r²SCAN-D4//ωB97X-D3(BJ) gives the electron-induced loss of a singly charged hydrogen cation from gas-phase NbH2 leaving neutral NbH and 2 free electrons (remark: not checked against measurements) a thermochemical threshold energy at 0 K of 16.23 eV.
CCSD(T)//ωB97X-D3(BJ) gives the gas-phase dissociative electron attachment e⁻ + GeMe3(NH2) → GeMe3⁻ + NH2 (remark: not checked against measurements) a thermochemical threshold energy at 0 K of 2.59 eV.
PBE0-D3(BJ)//ωB97X-D3(BJ) gives the gas-phase dissociative ionization e⁻ + NH2Br → NH2 + Br⁺ + 2 e⁻ (remark: not checked against measurements) a thermochemical threshold energy at 0 K of 13.88 eV.
PBE0-D3(BJ)//ωB97X-D3(BJ) predicts that the gas-phase dissociative electron attachment e⁻ + SiMe(OEt)3 → Si(OEt)3 + CH3⁻ (remark: not checked against measurements) has a thermochemical threshold energy at 0 K of 4.06 eV.
CCSD(T)//ωB97X-D3(BJ) gives the electron-induced loss of a singly charged fluorine cation from gas-phase IrF4 leaving neutral IrF3 and 2 free electrons (remark: not checked against measurements) a thermochemical threshold energy at 0 K of 21.13 eV.
ωB97M-V//ωB97X-D3(BJ) gives the gas-phase dissociative ionization e⁻ + SOF2 → SOF + F⁺ + 2 e⁻ (remark: not checked against measurements) a thermochemical threshold energy at 0 K of 21.44 eV.
r²SCAN-D4//ωB97X-D3(BJ) predicts that dissociative electron attachment to gas-phase BCl2(OH) giving BCl(OH)⁻ (a weakly bound complex of fragments) + Cl (remark: not checked against measurements) has a thermochemical threshold energy at 0 K of 3.29 eV.
CCSD(T)//ωB97X-D3(BJ) predicts that electron-impact dissociative attachment of SiOF gas forming SiF and O⁻ (remark: not checked against measurements) has a thermochemical threshold energy at 0 K of 4.23 eV.
r²SCAN-D4//ωB97X-D3(BJ) gives the gas-phase dissociative electron attachment e⁻ + Fe(allyl) → Fe + allyl⁻ (remark: not checked against measurements; a ground state's spin is unsure) a thermochemical threshold energy at 0 K of 1.36 eV.
PBE0-D3(BJ)//ωB97X-D3(BJ) predicts that the gas-phase dissociative ionization e⁻ + SnHMe3 → SnHMe2⁺ + CH3 + 2 e⁻ (remark: not checked against measurements) has a thermochemical threshold energy at 0 K of 9.54 eV.
r²SCAN-D4//ωB97X-D3(BJ) gives the gas-phase ion-pair formation e⁻ + PtCp(OH) → Pt(OH)⁻ + Cp⁺ + e⁻ (remark: not checked against measurements) a thermochemical threshold energy at 0 K of 9.86 eV.
r²SCAN-D4//ωB97X-D3(BJ) gives electron-impact dissociative attachment of GeF3(NH2) gas forming GeF2(NH2) and F⁻ (remark: not checked against measurements) a thermochemical threshold energy at 0 K of 1.93 eV.
CCSD(T)//ωB97X-D3(BJ) gives the electron-impact fragmentation of IrH2Cl gas into the cation IrH2⁺ and the atomic anion Cl⁻ (remark: not checked against measurements) a thermochemical threshold energy at 0 K of 8.64 eV.
B2GP-PLYP-D3(BJ)//ωB97X-D3(BJ) predicts that the gas-phase ion-pair formation e⁻ + GaMe2(nBu) → GaMe(nBu)⁺ + CH3⁻ + e⁻ (remark: not checked against measurements) has a thermochemical threshold energy at 0 K of 8.76 eV.
ωB97M-V//ωB97X-D3(BJ) predicts that the electron-impact fragmentation of B2Cl4 gas into the cation BCl2BCl⁺ and the atomic anion Cl⁻ (parent molecule: diboron tetrachloride) (remark: not checked against measurements) has a thermochemical threshold energy at 0 K of 8.67 eV.
PBE0-D3(BJ)//ωB97X-D3(BJ) predicts that the F-loss channel giving C2HF⁻ in DEA to gaseous CF2=CH (parent molecule: 2,2-difluorovinyl radical) (remark: not checked against measurements) has a thermochemical threshold energy at 0 K of 3.07 eV.
r²SCAN-D4//ωB97X-D3(BJ) gives the gas-phase EI fragmentation CClBrI2 + e⁻ → [CBrI2]⁺ + Cl + 2e⁻ a thermochemical threshold energy at 0 K of 10.18 eV.
B2GP-PLYP-D3(BJ)//ωB97X-D3(BJ) gives the gas-phase DEA channel RuH(CO) + e⁻ → RuH⁻ + CO (remark: not checked against measurements) a thermochemical threshold energy at 0 K of 1.86 eV.
r²SCAN-D4//ωB97X-D3(BJ) gives the gas-phase dissociative electron attachment e⁻ + Ta(NtBu)(NEtMe)3 → Ta(NEtMe)3⁻ + NtBu (remark: not checked against measurements; the double hybrid and the other functionals disagree) a thermochemical threshold energy at 0 K of 6.14 eV.
CCSD(T)//ωB97X-D3(BJ) predicts that the gas-phase dissociative electron attachment e⁻ + HSCH2CH2SH → CH2CH2SH⁻ (as loosely held pieces) + SH (parent molecule: 1,2-ethanedithiol) (remark: not checked against measurements) has a thermochemical threshold energy at 0 K of 1.00 eV.
ωB97M-V//ωB97X-D3(BJ) gives the electron-induced loss of a singly charged oxygen cation from gas-phase IrO3 leaving neutral IrO2 and 2 free electrons (remark: not checked against measurements; the double hybrid and the other functionals disagree) a thermochemical threshold energy at 0 K of 17.88 eV.
r²SCAN-D4//ωB97X-D3(BJ) predicts that the gas-phase dissociative ionization e⁻ + Rh(MeCp)(CO)2 → Rh(MeCp)(CO)⁺ + CO + 2 e⁻ (remark: not checked against measurements) has a thermochemical threshold energy at 0 K of 9.20 eV.
ωB97M-V//ωB97X-D3(BJ) predicts that the gas-phase dissociative ionization e⁻ + SiF(OMe)2 → Si(OMe)2 + F⁺ + 2 e⁻ (remark: not checked against measurements) has a thermochemical threshold energy at 0 K of 21.78 eV.
r²SCAN-D4//ωB97X-D3(BJ) gives the gas-phase dissociative ionization e⁻ + EtC≡CEt → CH3CH2CCCH2CH2⁺ (rearranged) + H + 2 e⁻ (parent molecule: 3-hexyne) a thermochemical threshold energy at 0 K of 10.51 eV.
ωB97M-V//ωB97X-D3(BJ) predicts that the gas-phase dissociative electron attachment e⁻ + BH2(OEt) → BH2 + OEt⁻ (remark: not checked against measurements) has a thermochemical threshold energy at 0 K of 4.45 eV.
ωB97M-V//ωB97X-D3(BJ) gives the gas-phase dissociative electron attachment e⁻ + Ni(CO)3(N2) → Ni(CO)3⁻ + N2 (remark: not checked against measurements) a thermochemical threshold energy at 0 K of -0.71 eV.
r²SCAN-D4//ωB97X-D3(BJ) predicts that the gas-phase ion-pair formation e⁻ + MoO2Cl(NMe2) → MoOCl(NMe2)⁺ + O⁻ + e⁻ (remark: not checked against measurements) has a thermochemical threshold energy at 0 K of 12.53 eV.
B2GP-PLYP-D3(BJ)//ωB97X-D3(BJ) gives the gas-phase dissociative electron attachment e⁻ + SiMe(NH2) → SiMe + NH2⁻ (remark: not checked against measurements) a thermochemical threshold energy at 0 K of 3.82 eV.
PBE0-D3(BJ)//ωB97X-D3(BJ) gives the gas-phase EI fragmentation RuO2 + e⁻ → [RuO]⁺ + O + 2e⁻ (remark: not checked against measurements; a ground state's spin is unsure) a thermochemical threshold energy at 0 K of 13.77 eV.
PBE0-D3(BJ)//ωB97X-D3(BJ) predicts that electron ionization of gaseous GeF(NH2)2 with neutral loss of GeF(NH2) to leave NH2⁺ and 2 free electrons (remark: not checked against measurements) has a thermochemical threshold energy at 0 K of 12.50 eV.
B2GP-PLYP-D3(BJ)//ωB97X-D3(BJ) predicts that the gas-phase ion-pair formation e⁻ + TeBr(NH2) → Te(NH2)⁺ + Br⁻ + e⁻ (remark: not checked against measurements; a ground state's spin is unsure) has a thermochemical threshold energy at 0 K of 7.10 eV.
ωB97M-V//ωB97X-D3(BJ) gives the gas-phase dissociative electron attachment e⁻ + SiH(NEt2)2 → SiH(NEt2)⁻ + NEt2 (remark: not checked against measurements) a thermochemical threshold energy at 0 K of 2.04 eV.